DFT results

compound  symmetry  functional  mean imaginary part of the interband dielectric function from 800 to 2500 nm
Zr₂AuP  R3̄m  DFT (r2SCAN)  37
LiBaGe₂  Pnma  DFT (r2SCAN)  6.5